First-principles data

According to r2SCAN+rVV10, nickel niobium fluoride (NiNb3F18) [R32, no. 155] has a calculated density of 3.98 g/cm^3, an E_hull (compound itself excluded from the hull) of 43 meV/atom and a cohesive energy of the solid of 4.94 eV per atom.
At the r2SCAN+rVV10 level, Li6GeTe [I4_1/amd, no. 141] shows a calculated density of 3.07 g/cm^3, an E_hull (compound itself excluded from the hull) of 14 meV/atom and a cohesive energy of the solid of 2.67 eV per atom.
At the r2SCAN level, CuReN2 [P63/mmc] shows a calculated density of 10.80 g/cm^3, an E_hull (compound itself excluded from the hull) of -127 meV/atom and a cohesive energy of the solid of 5.42 eV per atom.
According to r2SCAN, lanthanum osmium selenide (La2OsSe) [R-3m, no. 166] has a calculated density of 8.14 g/cm^3, an E_hull (compound itself excluded from the hull) of 235 meV/atom, a cohesive energy of the solid of 5.61 eV per atom and a Fermi-level density of states of 0.09 per eV per atom.
At the r2SCAN+U+rVV10 level, copper(II) metasilicate [Pmma, no. 51] shows a calculated density of 4.16 g/cm^3 and an E_hull (compound itself excluded from the hull) of 35 meV/atom.
According to r2SCAN, lanthanum iron silicide (LaFe3Si2) [P6/mmm, no. 191] has a calculated density of 6.48 g/cm^3, an E_hull (compound itself excluded from the hull) of 155 meV/atom, a cohesive energy of the solid of 4.84 eV per atom and a Fermi-level density of states of 0.65 per eV per atom.
At the r2SCAN level, Ca3CdSe3S [Pm-3m] shows a calculated density of 4.22 g/cm^3, an E_hull (compound itself excluded from the hull) of 50 meV/atom and a cohesive energy of the solid of 4.15 eV per atom.
At the r2SCAN+rVV10 level, scandium indium telluride (ScInTe2) [R-3m, no. 166] shows a calculated density of 5.72 g/cm^3, an E_hull (compound itself excluded from the hull) of 21 meV/atom, a cohesive energy of the solid of 3.96 eV per atom and a Fermi-level density of states of 0.13 per eV per atom.
According to r2SCAN+rVV10, vanadium tungsten telluride (VWTe4) [Pmn2_1, no. 31] has a calculated density of 8.26 g/cm^3, an E_hull (compound itself excluded from the hull) of 95 meV/atom, a cohesive energy of the solid of 4.13 eV per atom and a Fermi-level density of states of 0.30 per eV per atom.
At the r2SCAN+rVV10 level, Sc2CuSi [P21/m] shows a calculated density of 4.21 g/cm^3, an E_hull (compound itself excluded from the hull) of 40 meV/atom, a cohesive energy of the solid of 4.92 eV per atom and a Fermi-level density of states of 0.60 per eV per atom.
According to r2SCAN, Ba4Ge3O10 [C2/c, no. 15] has a calculated density of 5.34 g/cm^3 and a cohesive energy of the solid of 5.38 eV per atom.
According to r2SCAN, Co2FeN3 [Imm2] has a calculated density of 6.33 g/cm^3, an E_hull (compound itself excluded from the hull) of 128 meV/atom, a cohesive energy of the solid of 4.70 eV per atom and a Fermi-level density of states of 0.43 per eV per atom.
According to r2SCAN+U, Sr8Mn7VSe8O48 [P312, no. 149] has a calculated density of 4.65 g/cm^3 and an E_hull (compound itself excluded from the hull) of 88 meV/atom.
According to optB86b-vdW, W2TeI2 [Cmcm, no. 63] has a calculated density of 8.29 g/cm^3 and an E_hull (compound itself excluded from the hull) of 86 meV/atom.
At the r2SCAN level, tantalum silver aluminum carbide (Ta2Ag2Al2C) [R-3m, no. 166] shows a calculated density of 9.77 g/cm^3, an E_hull (compound itself excluded from the hull) of 87 meV/atom, a cohesive energy of the solid of 5.51 eV per atom and a Fermi-level density of states of 0.26 per eV per atom.
At the r2SCAN level, manganese disilicide [Fddd, no. 70] shows a calculated density of 5.28 g/cm^3, an E_hull (compound itself excluded from the hull) of 127 meV/atom and a Fermi-level density of states of 0.14 per eV per atom. In experiments on MnSi2 (tetragonal), the density is 5.24 g/cm³.
At the r2SCAN+U level, Fe2W3O12 [Pbcn] shows a calculated density of 4.98 g/cm^3 and an E_hull (compound itself excluded from the hull) of 44 meV/atom. Experiment gives Fe2W3O12 (tetragonal) a density of 7150 kg/m³.
According to r2SCAN, barium lead titanium oxide (BaPbTi2O6) [I4mm, no. 107] has a calculated density of 6.83 g/cm^3, an E_hull (compound itself excluded from the hull) of 4 meV/atom and a cohesive energy of the solid of 6.08 eV per atom.
According to r2SCAN, Sc2Ti3B2C4 [P6_3/mmc, no. 194] has a calculated density of 4.31 g/cm^3, an E_hull (compound itself excluded from the hull) of 117 meV/atom, a cohesive energy of the solid of 6.68 eV per atom and a Fermi-level density of states of 0.30 per eV per atom.
According to r2SCAN, NbMoSi [P-62m] has a calculated density of 7.81 g/cm^3, an E_hull (compound itself excluded from the hull) of -29 meV/atom, a cohesive energy of the solid of 6.16 eV per atom and a Fermi-level density of states of 0.37 per eV per atom.
At the r2SCAN+rVV10 level, RaPo [Fm-3m, no. 225] shows a calculated density of 7.28 g/cm^3, an E_hull (compound itself excluded from the hull) of -265 meV/atom and a cohesive energy of the solid of 3.81 eV per atom.
According to r2SCAN, aluminum titanium oxide (AlTiO3) [R-3, no. 148] has a calculated density of 4.28 g/cm^3, an E_hull (compound itself excluded from the hull) of 46 meV/atom and a cohesive energy of the solid of 6.55 eV per atom.
According to r2SCAN+rVV10, sodium bismuth telluride (NaBiTe2) [R-3m, no. 166] has a calculated density of 6.27 g/cm^3, an E_hull (compound itself excluded from the hull) of -62 meV/atom and a cohesive energy of the solid of 2.82 eV per atom.
According to r2SCAN, Ca4UON4 [I4/m, no. 87] has a calculated density of 5.33 g/cm^3, an E_hull (compound itself excluded from the hull) of 19 meV/atom and a cohesive energy of the solid of 5.41 eV per atom.
According to r2SCAN, Na2ZnSbI [P4/nmm, no. 129] has a calculated density of 4.29 g/cm^3, an E_hull (compound itself excluded from the hull) of 20 meV/atom, a cohesive energy of the solid of 2.31 eV per atom and a Fermi-level density of states of 0.07 per eV per atom.
At the r2SCAN level, Sc4Se4S [I4/m, no. 87] shows a calculated density of 4.52 g/cm^3, an E_hull (compound itself excluded from the hull) of 25 meV/atom, a cohesive energy of the solid of 5.22 eV per atom and a Fermi-level density of states of 0.46 per eV per atom.
At the r2SCAN+U level, copper titanium tantalum oxide (Cu2Ti3Ta2O13) [C2/c, no. 15] shows a calculated density of 6.45 g/cm^3 and an E_hull (compound itself excluded from the hull) of 28 meV/atom.
At the r2SCAN level, lithium molybdenum nitride (Li5Mo7N12) [C2/m, no. 12] shows a calculated density of 6.38 g/cm^3, an E_hull (compound itself excluded from the hull) of 35 meV/atom and a Fermi-level density of states of 0.30 per eV per atom.
According to r2SCAN, LiCdAl3As4 [P-43m] has a calculated density of 4.15 g/cm^3, an E_hull (compound itself excluded from the hull) of 57 meV/atom and a cohesive energy of the solid of 3.32 eV per atom.
At the r2SCAN level, TiNb2Co2NiSi3 [Pnma, no. 62] shows a calculated density of 6.96 g/cm^3, a cohesive energy of the solid of 5.82 eV per atom and a Fermi-level density of states of 0.282 per eV per atom.
At the r2SCAN level, Ti20Ga7Sn8 intermetallic [Pmma, no. 51] shows a calculated density of 6.46 g/cm^3, an E_hull (compound itself excluded from the hull) of 22 meV/atom, a cohesive energy of the solid of 4.47 eV per atom and a Fermi-level density of states of 0.60 per eV per atom.
According to r2SCAN, thorium molybdate [P2_12_12_1, no. 19] has a calculated density of 4.97 g/cm^3, an E_hull (compound itself excluded from the hull) of 12 meV/atom and a cohesive energy of the solid of 6.33 eV per atom. In the lab, ThMo2O8 (β (orthorhombic, low-temperature), Pbca) shows a density of 5.01 g/cm³.